According to r²SCAN, Ta$_2$MnNi$_9$ (P4/mmm, #123) has a 11 component of the elastic stiffness tensor in Voigt notation of 321 GPa, a 12 component of the elastic stiffness tensor in Voigt notation of 170 GPa, a 13 component of the elastic stiffness tensor in Voigt notation of 171 GPa, a 33 component of the elastic stiffness tensor in Voigt notation of 307 GPa, a 44 component of the elastic stiffness tensor in Voigt notation of 133 GPa and a 66 component of the elastic stiffness tensor in Voigt notation of 131 GPa.